Q: What does DFT (r2SCAN) give for oxygen interstitial close to the amorphous HfO<sub>2</sub>/amorphous In<sub>2</sub>O<sub>3</sub> interface (d = 6.9 Å from interface 1 into a-In<sub>2</sub>O<sub>3</sub>, bonding: 2 O (q = +2), 4 In (q = -2)) (remark: one site in one model; one charge is only metastable; the glass itself may hold the carrier; its depth differs with its charge; the same calculation in HSE06 missed its lab check)?
A: The 0/-1 CTL referenced to the VBM of amorphous In<sub>2</sub>O<sub>3</sub> is 1.45 eV.